{"formula": "In8RhSc2", "sg": "P4/mmm, no. 123", "case": "neutral vacant In site (site 2 of 3), 33-atom cell, chemical potentials of the pure elements", "xc": "HSE06 hybrid DFT", "remark": "doubtful: it includes the strain energy of another functional's geometry", "formation energy [eV]": 0.94}
{"formula": "PbSrSe2 (110)", "sg": "P4/mmm, no. 123", "case": "t_film = 18.4 Å", "xc": "r2SCAN meta-GGA", "valence band maximum below the vacuum level [eV]": 4.38}
{"formula": "stannite-type copper cobalt tin selenide", "xc": "N12", "largest atomic spin magnetic moment [μB]": 1.837}
{"formula": "Pt2Ni2Cu2Al9", "sg": "P-3m1", "case": "neutral Al vacancy (next to 6 Al, 4 Cu and 1 Pt), 45-atom cell, from the pure elements", "xc": "PET-OMat-S (machine-learned potential)", "formation energy [eV]": 1.57}
{"formula": "Ni2PtCoSiGe", "sg": "Imm2, no. 44", "xc": "PET-OMat-S (machine-learned potential)", "modulus of rigidity (Hill average) [GPa]": 53.94, "VRH-averaged elastic modulus E [GPa]": 147.6, "frequency of the highest optical mode at Γ in the computed cell [cm^-1]": 457.9, "CoPtNi2Ge2–CoPtNi2Si2 mixing energy (P4mm endmembers as reference) [meV/atom]": 8.612, "Poisson's ratio νH in the Hill approximation": 0.368, "polycrystalline longitudinal sound velocity [km/s]": 5.002}
{"formula": "Zr5Si2As", "sg": "Fmmm, no. 69", "case": "Nb substitutional on Zr (4-fold site), substituted fraction x = 1/20", "xc": "HISS", "density of states within about 0.4 eV of the Fermi energy [states/eV per atom]": 0.597}
{"formula": "Zn4In4PO9", "sg": "Cm", "case": "close pair", "xc": "r2SCAN meta-GGA", "remark": "doubtful", "pair interaction energy E_int (negative values indicate attraction) [eV]": -1.153}
{"formula": "Pd5Fe3", "sg": "Cmmm, no. 65", "case": "neutral Pd-on-Fe antisite (next to 2 Fe and 10 Pd), 32 atoms/cell", "xc": "r2SCAN meta-GGA", "mean radial displacement of the defect's first coordination shell (positive outward) [Å]": 0.028, "largest displacement of a host atom [Å]": 0.079}
{"formula": "Au3V (100)", "sg": "P4/nmm, no. 129", "case": "t_film = 9.3 Å", "xc": "GGA-PBEsol", "surface energy per unit area [J/m2]": 1.38}
{"formula": "Sn2SrCs2Se4 (010)", "sg": "C2/m, no. 12", "case": "t_film = 8.5 Å", "xc": "HSE06 hybrid DFT", "remark": "doubtful: the cells may differ in a second way, such as a distortion that only some of them made, so their differences needn't come from the stated change", "EA [eV]": 2.55}
{"formula": "MgTi2O4", "sg": "Fd-3m", "xc": "HSE06 hybrid DFT", "density of states within about 0.4 eV of the Fermi energy [states/eV per atom]": 0.054, "degree of spin polarisation around EF [%]": 99.98, "largest atomic spin magnetic moment [μB]": 0.797}
{"formula": "Zr2TaTiO8", "sg": "C222", "xc": "r2SCAN meta-GGA", "largest atomic spin magnetic moment [μB]": 0.821}
{"formula": "Cu3PdLa3", "sg": "C2, no. 5", "case": "Lu substitutional on La (12-fold site), substituted fraction x = 1/15", "xc": "SOGGA11", "density of states within about 0.4 eV of the Fermi energy [states/eV per atom]": 0.828}
{"formula": "V2Ti2O7", "sg": "C2/m", "xc": "LDA+U", "largest atomic spin magnetic moment [μB]": 1.883}
{"formula": "SnGeSiO6", "sg": "P312, no. 149", "case": "neutral vacant O site, 27 atoms/cell", "xc": "GGA-PBEsol", "calculated largest energy gap near the Fermi level [eV]": 1.563, "calculated energy gap between occupied and unoccupied states [eV]": 1.563}
{"formula": "SnPbSSe (11-20)", "sg": "R3m, no. 160", "case": "t_film = 4.2 Å", "xc": "DFT-LDA", "remark": "doubtful: it includes the strain energy of another functional's geometry", "surface energy per unit area [J/m2]": 0.39}